Computed values

MACE-MPA-0 (machine-learned potential) gives LaMg4Ca3 (space group P4/mmm) an elastic constant C44 of 25.91 GPa and a Poisson's ratio (Hill average) of 0.247. MACE-MPA-0 (machine-learned potential) predicts that AlCr5 (space group P4/mmm) has an elastic constant C44 of 89.32 GPa, a Poisson's ratio (Hill average) of 0.249, a longitudinal speed of sound in a polycrystal of 6.926 km/s, a transverse speed of sound in a polycrystal of 4.003 km/s and an elastic Debye temperature of 573.5 K. PET-OMAD-S (machine-learned potential) predicts that Cu4RuY5 (space group P4/mmm) has an elastic constant C44 of 36.38 GPa, a Poisson's ratio (Hill average) of 0.299, a longitudinal speed of sound in a polycrystal of 4.349 km/s, a transverse speed of sound in a polycrystal of 2.329 km/s and an elastic Debye temperature of 285.8 K. SevenNet-0 (machine-learned potential) predicts that Cs2K2ZnSb2 (space group R-3m) has an elastic constant C44 of 4.60 GPa, a Poisson's ratio (Hill average) of 0.229, a longitudinal speed of sound in a polycrystal of 2.053 km/s, a transverse speed of sound in a polycrystal of 1.218 km/s and an elastic Debye temperature of 108.8 K.